DFT results

When Rb2HgGeSe4 (I-42m, tetragonal) (biaxial ε∥ = -1%, (100) plane) is calculated with rSCAN, the V/N is 29.7 Å³/atom.
We ran rVV10 on In2TeSe (P1, triclinic) and found that its theoretical band gap is 0.37 eV.
When cubic BaSnO3 is calculated with HSE06 hybrid DFT, the unit cell dimension a is 4.125 Å, the crystallographic density Dx is 7.194 g/cm3 and the mean NN distance is 2.233 Å. Experiment gives it a = 4.117 Å (cubic) and a density of 7.23 g/cm³ (calculated from lattice parameter).
We ran PET-OMAD-S (machine-learned potential) on Mg2HgGe (Fm-3m, cubic) and found that its ΔEf is -0.18 eV per atom.